Computed values

a-As36Ga19Se45; r2SCAN+rVV10 (remark: a learned potential made the glass; its conductivities tend to be high); Cahill-Watson-Pohl minimum thermal conductivity at T = 300 K 0.34 W m⁻¹ K⁻¹; high-temperature minimum thermal conductivity (Cahill model) 0.35 W m⁻¹ K⁻¹; compressional wave velocity 2.69 km/s; transverse sound velocity vt 1.48 km/s
amorphous Hf74Ti14La12 oxide; r2SCAN+rVV10 (remark: a learned potential made the glass); harmonic specific heat at 100 K 0.127 J g⁻¹ K⁻¹; harmonic specific heat at 150 K 0.189 J g⁻¹ K⁻¹; harmonic specific heat at 200 K 0.238 J g⁻¹ K⁻¹; harmonic specific heat at 250 K 0.274 J g⁻¹ K⁻¹; harmonic specific heat at 300 K 0.300 J g⁻¹ K⁻¹; harmonic specific heat at 400 K 0.334 J g⁻¹ K⁻¹